First-principles data

Formula	Symmetry	Functional	Result
CsEr2Cu3Se5	Cmcm	r²SCAN	average Bader volume of Cs 33.3 Å^3; average Bader volume of Er 15.3 Å^3; average Bader volume of Cu 15.0 Å^3; average Bader volume of Se 29.7 Å^3
Ca6AuZn intermetallic	I4/mmm	r²SCAN	average Bader volume of Ca 28.5 Å^3; average Bader volume of Au 46.9 Å^3; average Bader volume of Zn 44.8 Å^3
K2MgPuCl6	P21/c	r²SCAN+U	average Bader volume of K 21.8 Å^3; average Bader volume of Mg 5.6 Å^3; average Bader volume of Pu 24.1 Å^3; average Bader volume of Cl 34.0 Å^3
YbAuGaAl2 intermetallic	I4mm	r²SCAN	average Bader volume of Yb 16.8 Å^3; average Bader volume of Au 33.1 Å^3; average Bader volume of Ga 26.3 Å^3; average Bader volume of Al 10.1 Å^3
ScHf5Fe4 intermetallic	P4/mmm	r²SCAN	average Bader volume of Sc 15.3 Å^3; average Bader volume of Hf 17.1 Å^3; average Bader volume of Fe 17.6 Å^3
Y4BiSe2	Cmcm	r²SCAN+rVV10	average Bader volume of Y 19.6 Å^3; average Bader volume of Bi 46.0 Å^3; average Bader volume of Se 31.9 Å^3
platinum tin antimonide Pt3SnSb5	P2/m	r²SCAN	average Bader volume of Pt 23.5 Å^3; average Bader volume of Sn 22.1 Å^3; average Bader volume of Sb 24.2 Å^3
Ba2Au5Zn5 intermetallic	Amm2	r²SCAN	average Bader volume of Ba 26.4 Å^3; average Bader volume of Au 25.7 Å^3; average Bader volume of Zn 14.4 Å^3
zirconium boride Zr2B3	Cmcm	r²SCAN	average Bader volume of Zr 13.2 Å^3; average Bader volume of B 10.4 Å^3
Ca2Pd2Al intermetallic	Fdd2	r²SCAN	average Bader volume of Ca 14.9 Å^3; average Bader volume of Pd 31.5 Å^3; average Bader volume of Al 16.9 Å^3
Sr2EuP2O8	R-3m	r²SCAN	average Bader volume of Sr 15.8 Å^3; average Bader volume of Eu 17.8 Å^3; average Bader volume of P 2.7 Å^3; average Bader volume of O 14.0 Å^3
cesium barium neptunium oxide Cs4BaNp3O12	Im-3m	r²SCAN+U	average Bader volume of Cs 29.6 Å^3; average Bader volume of Ba 22.8 Å^3; average Bader volume of Np 14.4 Å^3; average Bader volume of O 14.5 Å^3
chromium iron nitride Cr2FeN	Cmcm	r²SCAN	average Bader volume of Cr 10.3 Å^3; average Bader volume of Fe 13.8 Å^3; average Bader volume of N 8.8 Å^3
barium iron oxide Ba4Fe3O10	I4/mmm	r²SCAN+U	average Bader volume of Ba 21.3 Å^3; average Bader volume of Fe 7.1 Å^3; average Bader volume of O 12.3 Å^3
NbPtSe4	Cm	r²SCAN+rVV10	average Bader volume of Pt 17.5 Å^3; average Bader volume of Nb 13.0 Å^3; average Bader volume of Se 25.9 Å^3
Na3CeBr6	C2	r²SCAN+U	average Bader volume of Na 9.8 Å^3; average Bader volume of Ce 20.9 Å^3; average Bader volume of Br 44.4 Å^3